Compound  Symmetry  Case  Functional  Result  observed
tetragonal HfTiMoNi  P4mm  -  DFT-PBEsol  lowest optical phonon at the zone centre (negative if imaginary) 95.62 cm⁻¹  -
tetragonal BeZnGe2As4  I-4  +6.75% shear strain between [100] and [001]  DFT-HSE06  lowest optical phonon at the zone centre (negative if imaginary) 89.09 cm⁻¹  -
tetragonal Y2CuZnAs2O2  P-4m2  +2.4% biaxial strain in the (110) plane, other dimensions held  MACE-MPA-0 (machine-learned potential)  lowest optical phonon at the zone centre (negative if imaginary) 47.87 cm⁻¹  -
CaWO4  I41/a  -  DFT-r2SCAN  lowest optical phonon at the zone centre (negative if imaginary) 84.63 cm⁻¹; mean electronic relative permittivity 3.605; long-wavelength refractive index (mean over directions) 1.899; birefringence (extraordinary less ordinary index) 0.012  electronic permittivity = 3.65 (scheelite, in the basal plane), refractive index = 1.9368 (scheelite, single crystal), size of the birefringence = 0.017 (scheelite, at 589 nm)
hexagonal PbTe  P6_3/mmc  -  SevenNet-l3i5 (machine-learned potential)  lowest optical phonon at the zone centre (negative if imaginary) 20.62 cm⁻¹  -
trigonal Ti4SnS5Se5  P3m1  -  rVV10  lowest optical phonon at the zone centre (negative if imaginary) 15.02 cm⁻¹  -
AgBPbO4  I-4  -  MACE-MPA-0 (machine-learned potential)  lowest optical phonon at the zone centre (negative if imaginary) 54.48 cm⁻¹  -
cubic CaYCuZn  F-43m  -  DFT-PBEsol  lowest optical phonon at the zone centre (negative if imaginary) 78.47 cm⁻¹; electron-phonon coupling constant λ 0.374; electrons' mean free path at 300 K 6.047 nm  -
rhombohedral BeMg2Zn2Te5  R3m  -  PET-OMat-S (machine-learned potential)  lowest optical phonon at the zone centre (negative if imaginary) 27.95 cm⁻¹  -
SnSi3  R-3m  +1.5% biaxial strain in the (0001) plane  CHGNet 0.3.0 (machine-learned potential)  lowest optical phonon at the zone centre (negative if imaginary) 25.71 cm⁻¹  -
tetragonal BeGaAlTe4  I-4  -  PBEsol+D3(BJ)-ATM+SOC  lowest optical phonon at the zone centre (negative if imaginary) 65.15 cm⁻¹  -
tetragonal PtCo2Pd  P4mm  on the lattice of FeCo2Pd  DFT-PBEsol  lowest optical phonon at the zone centre (negative if imaginary) 123.2 cm⁻¹  -
W4Rh  I4/m  -  SevenNet-l3i5 (machine-learned potential)  lowest optical phonon at the zone centre (negative if imaginary) 100.2 cm⁻¹  -
monoclinic CsTlLi2Sn2S4  Cm  -  MACE-MPA-0 (machine-learned potential)  lowest optical phonon at the zone centre (negative if imaginary) 15.73 cm⁻¹  -
monoclinic Ga2S3  Cc  -1.5% uniaxial strain along [010], other dimensions held  DFT-PBEsol  lowest optical phonon at the zone centre (negative if imaginary) 67.05 cm⁻¹  -
2H-Au  -  +0.5% uniaxial strain along [11-20]  SevenNet-0 (machine-learned potential)  lowest optical phonon at the zone centre (negative if imaginary) 34.80 cm⁻¹  -